- VSi2 (P6222), free-standing 0.82 nm diameter [0001] nanowire, 27 atoms per repeat, as V9Si18, in a competing spin state with moments of up to 0.58 μB that sum to 0.01 μB: PBEsol on rescaled r2SCAN geometries (remark: not checked against measurements; another spin state competes) ballistic conductance per unit cross-sectional area along the wire at 300 K 0.203 ×10¹⁵ S/m²